Formula & Symmetry & Theory & Least direct gap by QSGW [eV] \\
\hline
La$_2$I$_3$Cl$_3$ & No. 174 & QSGW & 5.36 \\